Calculated properties

According to r2SCAN+rVV10, harmonic, SnHgS3 in Cmc2_1, No. 36 has a lowest zone-center optical phonon frequency from r2SCAN (imaginary modes shown as negative) of 22 cm⁻¹, a highest Γ-point phonon frequency without LO-TO splitting (r2SCAN) of 356 cm⁻¹, a r2SCAN minimum phonon frequency ω_min over cell-doubling modes (< 0 if imaginary) of 6 cm⁻¹, a frequency of the leading phonon instability in r²SCAN (negative, 0 if no mode is unstable) of 0 cm⁻¹, a maximum phonon wavenumber at the r2SCAN level of 359 cm⁻¹ and a r²SCAN mean phonon frequency of 181 cm⁻¹.
According to r2SCAN, harmonic, In4Ag2Li in P4/mmm, No. 123 has a lowest zone-center optical phonon frequency from r2SCAN (imaginary modes shown as negative) of 33 cm⁻¹, a highest Γ-point phonon frequency without LO-TO splitting (r2SCAN) of 268 cm⁻¹, a r2SCAN minimum phonon frequency ω_min over cell-doubling modes (< 0 if imaginary) of -10 cm⁻¹, a frequency of the leading phonon instability in r²SCAN (negative, 0 if no mode is unstable) of -10 cm⁻¹ and a maximum phonon wavenumber at the r2SCAN level of 278 cm⁻¹.
At the r2SCAN, harmonic level, RhLaSe3 in Pnma, No. 62 shows a lowest zone-center optical phonon frequency from r2SCAN (imaginary modes shown as negative) of 49 cm⁻¹, a highest Γ-point phonon frequency without LO-TO splitting (r2SCAN) of 242 cm⁻¹, a r2SCAN minimum phonon frequency ω_min over cell-doubling modes (< 0 if imaginary) of 27 cm⁻¹, a frequency of the leading phonon instability in r²SCAN (negative, 0 if no mode is unstable) of 0 cm⁻¹, a maximum phonon wavenumber at the r2SCAN level of 245 cm⁻¹ and a r²SCAN mean phonon frequency of 148 cm⁻¹.
According to r2SCAN, harmonic, Al16Co3Sc4 in P4/mmm, No. 123 has a lowest zone-center optical phonon frequency from r2SCAN (imaginary modes shown as negative) of 92 cm⁻¹, a highest Γ-point phonon frequency without LO-TO splitting (r2SCAN) of 388 cm⁻¹, a r2SCAN minimum phonon frequency ω_min over cell-doubling modes (< 0 if imaginary) of -46 cm⁻¹, a frequency of the leading phonon instability in r²SCAN (negative, 0 if no mode is unstable) of -46 cm⁻¹ and a maximum phonon wavenumber at the r2SCAN level of 388 cm⁻¹.
According to r2SCAN, harmonic, pyrochlore holmium stannate (element: Ho) has a lowest zone-center optical phonon frequency from r2SCAN (imaginary modes shown as negative) of 60 cm⁻¹, a highest Γ-point phonon frequency without LO-TO splitting (r2SCAN) of 754 cm⁻¹, a r2SCAN minimum phonon frequency ω_min over cell-doubling modes (< 0 if imaginary) of 61 cm⁻¹, a frequency of the leading phonon instability in r²SCAN (negative, 0 if no mode is unstable) of 0 cm⁻¹, a maximum phonon wavenumber at the r2SCAN level of 774 cm⁻¹ and a r²SCAN mean phonon frequency of 344 cm⁻¹.
At the r2SCAN, harmonic level, TiGeO4 in Cmmm, No. 65 (element: Ti) shows a lowest zone-center optical phonon frequency from r2SCAN (imaginary modes shown as negative) of 117 cm⁻¹, a highest Γ-point phonon frequency without LO-TO splitting (r2SCAN) of 826 cm⁻¹, a r2SCAN minimum phonon frequency ω_min over cell-doubling modes (< 0 if imaginary) of 100 cm⁻¹, a frequency of the leading phonon instability in r²SCAN (negative, 0 if no mode is unstable) of 0 cm⁻¹, a maximum phonon wavenumber at the r2SCAN level of 844 cm⁻¹ and a r²SCAN mean phonon frequency of 417 cm⁻¹.
According to r2SCAN, harmonic, SnCdGeAsP in P1, No. 1 (element: Cd) has a lowest zone-center optical phonon frequency from r2SCAN (imaginary modes shown as negative) of 39 cm⁻¹, a highest Γ-point phonon frequency without LO-TO splitting (r2SCAN) of 325 cm⁻¹, a maximum phonon wavenumber at the r2SCAN level of 329 cm⁻¹, a r²SCAN mean phonon frequency of 161 cm⁻¹, an upper edge divided by lower edge of the lowest-frequency gap in the r2SCAN phonon spectrum (set to 1 without a gap) of 1.09 and a zero-point energy (r2SCAN) of 29.9 meV/atom.
At the r2SCAN, harmonic level, ZnTi4N3 in Cmcm shows a lowest zone-center optical phonon frequency from r2SCAN (imaginary modes shown as negative) of 89 cm⁻¹, a highest Γ-point phonon frequency without LO-TO splitting (r2SCAN) of 602 cm⁻¹, a r2SCAN minimum phonon frequency ω_min over cell-doubling modes (< 0 if imaginary) of 49 cm⁻¹, a frequency of the leading phonon instability in r²SCAN (negative, 0 if no mode is unstable) of 0 cm⁻¹, a maximum phonon wavenumber at the r2SCAN level of 622 cm⁻¹ and a r²SCAN mean phonon frequency of 354 cm⁻¹.
At the r2SCAN+rVV10, harmonic level, BiClF2 in P2_1/m, No. 11 shows a lowest zone-center optical phonon frequency from r2SCAN (imaginary modes shown as negative) of 30 cm⁻¹, a highest Γ-point phonon frequency without LO-TO splitting (r2SCAN) of 383 cm⁻¹, a r2SCAN minimum phonon frequency ω_min over cell-doubling modes (< 0 if imaginary) of 23 cm⁻¹, a frequency of the leading phonon instability in r²SCAN (negative, 0 if no mode is unstable) of 0 cm⁻¹, a maximum phonon wavenumber at the r2SCAN level of 434 cm⁻¹ and a r²SCAN mean phonon frequency of 193 cm⁻¹.
At the r2SCAN, harmonic level, SnZn2Ni5 in I4/mmm, No. 139 shows a lowest zone-center optical phonon frequency from r2SCAN (imaginary modes shown as negative) of 127 cm⁻¹, a highest Γ-point phonon frequency without LO-TO splitting (r2SCAN) of 262 cm⁻¹, a r2SCAN minimum phonon frequency ω_min over cell-doubling modes (< 0 if imaginary) of 70 cm⁻¹, a frequency of the leading phonon instability in r²SCAN (negative, 0 if no mode is unstable) of 0 cm⁻¹, a maximum phonon wavenumber at the r2SCAN level of 275 cm⁻¹ and a r²SCAN mean phonon frequency of 176 cm⁻¹.
According to r2SCAN, harmonic, Al2Ti3O in P4_132, No. 213 has a lowest zone-center optical phonon frequency from r2SCAN (imaginary modes shown as negative) of 175 cm⁻¹, a highest Γ-point phonon frequency without LO-TO splitting (r2SCAN) of 463 cm⁻¹, a r2SCAN minimum phonon frequency ω_min over cell-doubling modes (< 0 if imaginary) of 116 cm⁻¹, a frequency of the leading phonon instability in r²SCAN (negative, 0 if no mode is unstable) of 0 cm⁻¹, a maximum phonon wavenumber at the r2SCAN level of 463 cm⁻¹ and a r²SCAN mean phonon frequency of 296 cm⁻¹.
According to r2SCAN+D4, harmonic, germanium disulfide in P4_2/nmc, No. 137 has a lowest zone-center optical phonon frequency from r2SCAN (imaginary modes shown as negative) of 39 cm⁻¹, a highest Γ-point phonon frequency without LO-TO splitting (r2SCAN) of 463 cm⁻¹, a r2SCAN minimum phonon frequency ω_min over cell-doubling modes (< 0 if imaginary) of 20 cm⁻¹, a frequency of the leading phonon instability in r²SCAN (negative, 0 if no mode is unstable) of 0 cm⁻¹, a maximum phonon wavenumber at the r2SCAN level of 464 cm⁻¹ and a r²SCAN mean phonon frequency of 241 cm⁻¹.
According to r2SCAN+D4, harmonic, GeTeS in P2_1/c, No. 14 has a lowest zone-center optical phonon frequency from r2SCAN (imaginary modes shown as negative) of 35 cm⁻¹, a highest Γ-point phonon frequency without LO-TO splitting (r2SCAN) of 407 cm⁻¹, a r2SCAN minimum phonon frequency ω_min over cell-doubling modes (< 0 if imaginary) of 9 cm⁻¹, a frequency of the leading phonon instability in r²SCAN (negative, 0 if no mode is unstable) of 0 cm⁻¹, a maximum phonon wavenumber at the r2SCAN level of 409 cm⁻¹ and a r²SCAN mean phonon frequency of 175 cm⁻¹.
According to r2SCAN, harmonic, ruthenium monophosphide in P2_1/c, No. 14 has a lowest zone-center optical phonon frequency from r2SCAN (imaginary modes shown as negative) of 80 cm⁻¹, a highest Γ-point phonon frequency without LO-TO splitting (r2SCAN) of 474 cm⁻¹, a r2SCAN minimum phonon frequency ω_min over cell-doubling modes (< 0 if imaginary) of 59 cm⁻¹, a frequency of the leading phonon instability in r²SCAN (negative, 0 if no mode is unstable) of 0 cm⁻¹, a maximum phonon wavenumber at the r2SCAN level of 479 cm⁻¹ and a r²SCAN mean phonon frequency of 255 cm⁻¹.
According to r2SCAN, harmonic, WMg3O6 in P2_1/c, No. 14 has a lowest zone-center optical phonon frequency from r2SCAN (imaginary modes shown as negative) of -64 cm⁻¹, a highest Γ-point phonon frequency without LO-TO splitting (r2SCAN) of 834 cm⁻¹, a r2SCAN minimum phonon frequency ω_min over cell-doubling modes (< 0 if imaginary) of 33 cm⁻¹, a frequency of the leading phonon instability in r²SCAN (negative, 0 if no mode is unstable) of -64 cm⁻¹ and a maximum phonon wavenumber at the r2SCAN level of 851 cm⁻¹.
At the r2SCAN+rVV10, harmonic level, CdTl2SiTe4 in I-42m, No. 121 (element: Tl) shows a lowest zone-center optical phonon frequency from r2SCAN (imaginary modes shown as negative) of 26 cm⁻¹, a highest Γ-point phonon frequency without LO-TO splitting (r2SCAN) of 336 cm⁻¹, a r2SCAN minimum phonon frequency ω_min over cell-doubling modes (< 0 if imaginary) of 18 cm⁻¹, a frequency of the leading phonon instability in r²SCAN (negative, 0 if no mode is unstable) of 0 cm⁻¹, a maximum phonon wavenumber at the r2SCAN level of 347 cm⁻¹ and a r²SCAN mean phonon frequency of 106 cm⁻¹.